First-principles data

Calculations on CaZrPbO5 (P-1, #2) (uniaxial [100] strain of +2.4%, laterally clamped) with DFT-PBEsol yield a static relative permittivity of 44.3.
Calculations on Y2S3 (C2/m, #12) with DFT-PBEsol yield a static relative permittivity of 16.5.
Calculations on FrAu2CuSe2 (C2/m, #12) (uniaxial strain ∥ [010]: -1%) with DFT (r2SCAN) yield a static relative permittivity of 7.5.
Measurements on unstrained ZnS (phase not stated) find a static permittivity of 8.4 (radar frequency). Calculations on 10H-ZnS (P6_3mc, #186) (-2.4% isotropic strain within the (0001) plane) with DFT-PBEsol yield a static relative permittivity of 8.7.
With DFT-PBEsol, we obtain for CaIn2PbIBr5 (P1) a static relative permittivity of 14.7.
With DFT (r2SCAN), we obtain for Mg3Zn4O7 (R3m, #160) a static relative permittivity of 7.4.
Experimentally, Sb2O5 (phase not stated) has a static permittivity of 20 (anodic passive film on the metal). Calculations on Sb2O5 (Fdd2, #43) (-2% isotropic strain within the (001) plane) with DFT-PBEsol yield a static relative permittivity of 9.9.
Calculations on Fr2NbSeCl5 (I4mm, #107) (uniaxial strain ∥ [001]: -3%) with DFT (r2SCAN) yield a static relative permittivity of 6.4.
With DFT (LDA), we obtain for zinc-blende BeSe (F-43m) (+1% biaxial strain in the (001) plane, other dimensions held) a static relative permittivity of 7.7.
With DFT (r2SCAN), we obtain for AlO (Immm, #71) a static relative permittivity of 8.7.
When unstrained BaO2 (C11, I4/mmm) is measured, the static permittivity is 10.7 (at 2 MHz). With DFT-PBEsol, we obtain for tetragonal BaO2 (I4/mmm) (+1.5% shear strain between [001] and [110]) a static relative permittivity of 15.9.
With DFT (r2SCAN), we obtain for NaCaAlH6 (F-43m, #216) (keeping the NaSrAlH6 lattice) a static relative permittivity of 43.6.
With DFT-PBEsol, we obtain for BaSrTaNbO7 (P1, #1) (remark: doubtful: it relaxed to a cell whose proportions differ from the given one's by over 8%) a static relative permittivity of 11.7.
With DFT (r2SCAN), we obtain for MgZn5O6 (P-3m1) (+0.5% uniaxial strain along [0001]) a static relative permittivity of 21.3.
With DFT (r2SCAN), we obtain for BaSrAgAuO4 (P-1, #2) (remark: doubtful) a static relative permittivity of 15.7.
With DFT-PBEsol, we obtain for Sr2AlVO6 (Fm-3m) a static relative permittivity of 39.0.
With r²SCAN+D3(BJ), we obtain for Li2BiSbSe4 (P2/m, #10) (keeping the Li2BiSbS4 lattice) (remark: doubtful) a static relative permittivity of 61.8.
Calculations on NaInTe2 (I-42d, #122) with DFT-PBEsol (remark: doubtful) yield a static relative permittivity of 9.4.
With DFT (r2SCAN), we obtain for Rb2Li2ThO4 (C2/m, #12) (+2.25% (010) biaxial strain, out-of-plane dimension fixed) a static relative permittivity of 14.2.
Calculations on Al2PAs (Pmn2_1, #31) with DFT-PBEsol (remark: doubtful) yield a static relative permittivity of 11.0.
Calculations on Sc3AlO6 (R-3, #148) with DFT-PBEsol yield a static relative permittivity of 13.8.
Calculations on SrCdF4 (I4_1/a, #88) with DFT (r2SCAN) yield a static relative permittivity of 7.9.
In experiments on unstrained TiO2 (phase not stated), the static permittivity is 90 (ceramic, typical value, at 60 Hz). Calculations on TiO2(B) (shear strain of +1.5% between the [001] and [010] directions) with DFT-PBEsol yield a static relative permittivity of 31.7.
With DFT-PBEsol, we obtain for RbAsF4 (C2, #5) a static relative permittivity of 6.8.
Calculations on YCuOTe (P4/nmm) with DFT (r2SCAN) yield a static relative permittivity of 18.4.
Calculations on LaAuSe2 (C2/m, #12) with DFT (r2SCAN) yield a static relative permittivity of 14.3.
Calculations on Th4N4I3Br (I4mm) with DFT-PBEsol yield a static relative permittivity of 17.5.
Calculations on ZnSc2SeTe3 (P1, #1) with DFT (r2SCAN) yield a static relative permittivity of 10.1.
With DFT (r2SCAN), we obtain for Na2PbI4 (Cmmm) (-1.2% biaxial strain in the (001) plane) a static relative permittivity of 10.3.
With r²SCAN+D3(BJ)-ATM, we obtain for Ca2ZrO4 (Pbam) a static relative permittivity of 17.9.
Calculations on GeSiC2 (P-4m2, #115) (under 8 GPa) with DFT-PBEsol yield a static relative permittivity of 10.5.
Calculations on Al4GeO8 (C2/m, #12) with DFT-PBEsol yield a static relative permittivity of 8.8.